{"formula": "Rb2ReF6", "sg": "P-3m1", "case": "on the lattice of K2ReF6", "xc": "SevenNet-0+D3(BJ) (machine-learned potential)", "elastic stiffness c44 [GPa]": 19.68, "Poisson's ratio (Hill)": 0.332, "longitudinal wave velocity of the polycrystalline aggregate [km s⁻¹]": 3.619, "S-wave velocity of the polycrystalline material [km s⁻¹]": 1.813, "Debye temperature from elastic constants [K]": 243.9}